the gas-phase reaction CrI3 → CrI2 + I by CCSD(T)//PBE0-D3(BJ) (remark: a large T1 diagnostic; the program warned about an electronic state) -> bond dissociation enthalpy at 298 K 125.9 kJ/mol
gas-phase reaction TaBr → Ta + Br by CCSD(T)//PBE0-D3(BJ) (remark: spin-orbit coupling is treated only roughly; a ground state's spin is unsure) -> bond dissociation enthalpy at 298 K 334.7 kJ/mol
gas-phase reaction TiF4(thf) → TiF4 + THF, thf: tetrahydrofuran by PBE0-D3(BJ) (remark: not checked against measurements) -> bond dissociation enthalpy at 298 K 62.0 kJ/mol, reaction entropy at 298 K and 1 bar 153 J/(mol K)
the gas-phase reaction Te(OiPr)2 → Te(OiPr) + OiPr by r2SCAN-D4//PBE0-D3(BJ) (remark: not checked against measurements) -> bond dissociation enthalpy at 298 K 226.0 kJ/mol
the gas-phase reaction BEt2 → BEt + Et by r2SCAN-D4//PBE0-D3(BJ) (remark: not checked against measurements) -> bond dissociation enthalpy at 298 K 321.5 kJ/mol
gas-phase reaction LaCp2(vinyl) → LaCp2 + vinyl by PBE0-D3(BJ) (remark: not checked against measurements) -> bond dissociation enthalpy at 298 K 313.5 kJ/mol, reaction entropy at 298 K and 1 bar 155 J/(mol K)
gas-phase reaction YCp2F → YCp2 + F by ωB97M(2)//PBE0-D3(BJ) (remark: not checked against measurements) -> bond dissociation enthalpy at 298 K 653.9 kJ/mol
gas-phase reaction GaCl2Br → GaCl2 + Br by ωB97M-V//PBE0-D3(BJ) (remark: not checked against measurements) -> bond dissociation enthalpy at 298 K 334.6 kJ/mol, Gibbs energy of reaction at 298 K and 1 bar 295 kJ/mol, Gibbs energy of reaction at 500 K and 1 bar 268 kJ/mol, Gibbs energy of reaction at 700 K and 1 bar 240 kJ/mol
gas-phase reaction Ge(MeCp)2 → Ge(MeCp) + MeCp by CCSD(T)//PBE0-D3(BJ) (remark: not checked against measurements) -> bond dissociation enthalpy at 298 K 267.2 kJ/mol
the gas-phase reaction SiPhF3 → SiF3 + Ph by PBE0-D3(BJ) (remark: not checked against measurements) -> bond dissociation enthalpy at 298 K 442.0 kJ/mol, reaction entropy at 298 K and 1 bar 174 J/(mol K)
gas-phase reaction SnCl4(thf) → SnCl4 + THF, thf: tetrahydrofuran by PBE0-D3(BJ) (remark: not checked against measurements) -> bond dissociation enthalpy at 298 K 46.2 kJ/mol, reaction entropy at 298 K and 1 bar 159 J/(mol K)
gas-phase reaction ScCp2(SH) → ScCp2 + SH by PBE0-D3(BJ) (remark: not checked against measurements) -> bond dissociation enthalpy at 298 K 371.4 kJ/mol, reaction entropy at 298 K and 1 bar 164 J/(mol K)
gas-phase reaction Zr(OMe)4(C2H4) → Zr(OMe)4 + C2H4 by CCSD(T)//PBE0-D3(BJ) (remark: not checked against measurements; a ligand is only loosely held) -> bond dissociation enthalpy at 298 K 11.3 kJ/mol
gas-phase reaction CdMe2 → CdMe + Me by r2SCAN-D4//PBE0-D3(BJ) (remark: the same calculation in ωB97M-V missed its lab check) -> bond dissociation enthalpy at 298 K 238.8 kJ/mol
gas-phase reaction MoF5(NHMe) → MoF5 + NHMe by CCSD(T)//PBE0-D3(BJ) (remark: not checked against measurements) -> bond dissociation enthalpy at 298 K 226.9 kJ/mol
gas-phase reaction CoF3 → CoF2 + F by ωB97M(2)//PBE0-D3(BJ) -> bond dissociation enthalpy at 298 K 282.0 kJ/mol
the gas-phase reaction ZrCp2H2 → ZrCp2H + H by CCSD(T)//PBE0-D3(BJ) (remark: not checked against measurements) -> bond dissociation enthalpy at 298 K 291.4 kJ/mol
the gas-phase reaction In(OH) → In + OH by r2SCAN-D4//PBE0-D3(BJ) (remark: not checked against measurements; spin-orbit coupling is treated only roughly) -> bond dissociation enthalpy at 298 K 387.2 kJ/mol
gas-phase reaction TiI(OMe)3 → TiI(OMe)2 + OMe by CCSD(T)//PBE0-D3(BJ) (remark: not checked against measurements) -> bond dissociation enthalpy at 298 K 403.8 kJ/mol
gas-phase reaction PMe2(OH) → PMe2 + OH by CCSD(T)//PBE0-D3(BJ) (remark: not checked against measurements) -> bond dissociation enthalpy at 298 K 401.4 kJ/mol
gas-phase reaction As(NHMe)3 → As(NHMe)2 + NHMe by r2SCAN-D4//PBE0-D3(BJ) (remark: not checked against measurements) -> bond dissociation enthalpy at 298 K 246.7 kJ/mol
gas-phase reaction MgMe2 → MgMe + Me by PBE0-D3(BJ) (remark: not checked against measurements) -> bond dissociation enthalpy at 298 K 251.7 kJ/mol, reaction entropy at 298 K and 1 bar 134 J/(mol K)
gas-phase reaction Ga(nBu)Cl2 → GaCl2 + nBu by ωB97M(2)//PBE0-D3(BJ) (remark: not checked against measurements) -> bond dissociation enthalpy at 298 K 310.7 kJ/mol
gas-phase reaction WOF4 → WOF3 + F by PBE0-D3(BJ) -> bond dissociation enthalpy at 298 K 526.1 kJ/mol, reaction entropy at 298 K and 1 bar 166 J/(mol K)
gas-phase reaction BiMe → Bi + Me by ωB97M-V//PBE0-D3(BJ) (remark: not checked against measurements) -> bond dissociation enthalpy at 298 K 170.1 kJ/mol, Gibbs energy of reaction at 298 K and 1 bar 137 kJ/mol, Gibbs energy of reaction at 500 K and 1 bar 115 kJ/mol, Gibbs energy of reaction at 700 K and 1 bar 92 kJ/mol
gas-phase reaction SnMe3(OtBu) → SnMe3 + OtBu by CCSD(T)//PBE0-D3(BJ) (remark: not checked against measurements) -> bond dissociation enthalpy at 298 K 359.5 kJ/mol
gas-phase reaction NI2 → NI + I by r2SCAN-D4//PBE0-D3(BJ) (remark: not checked against measurements) -> bond dissociation enthalpy at 298 K 125.5 kJ/mol
gas-phase reaction Al(NiPr2)3 → Al(NiPr2)2 + NiPr2 by PBE0-D3(BJ) (remark: not checked against measurements) -> bond dissociation enthalpy at 298 K 342.8 kJ/mol, reaction entropy at 298 K and 1 bar 238 J/(mol K)
gas-phase reaction Ru(PhEt)(dmbd) → Ru(PhEt) + dmbd, PhEt: ethylbenzene, dmbd: 2,3-dimethylbutadiene by r2SCAN-D4//PBE0-D3(BJ) (remark: not checked against measurements) -> bond dissociation enthalpy at 298 K 367.0 kJ/mol
gas-phase reaction Co(acac)(C2H4)2 → Co(acac)(C2H4) + C2H4, acac: acetylacetonato by CCSD(T)//PBE0-D3(BJ) (remark: a ground state's spin is unsure) -> bond dissociation enthalpy at 298 K 60.5 kJ/mol
gas-phase reaction Cr(CO)5(N2) → Cr(CO)4(N2) + CO by ωB97M(2)//PBE0-D3(BJ) (remark: this method missed its lab check) -> bond dissociation enthalpy at 298 K 176.8 kJ/mol
gas-phase reaction Sn(OH)2 → Sn(OH) + OH by r2SCAN-D4//PBE0-D3(BJ) (remark: not checked against measurements) -> bond dissociation enthalpy at 298 K 396.4 kJ/mol